- CrGeO4 (space group I41md): r2SCAN+U (remark: not an altermagnet) degree of spin polarisation of a current flowing in the best direction 0.00 %, max. AM spin splitting 0.00 eV, average AM spin splitting 0.000 eV
- Cu6CrO8 (space group C2/m): r2SCAN+U (remark: not an altermagnet) degree of spin polarisation of a current flowing in the best direction 0.00 %, max. AM spin splitting 0.00 eV, average AM spin splitting 0.000 eV
- A-site-ordered perovskite Mn4Cu3YO12 (space group Im-3): r2SCAN+U (remark: not an altermagnet) degree of spin polarisation of a current flowing in the best direction 0.00 %, max. AM spin splitting 0.00 eV, average AM spin splitting 0.000 eV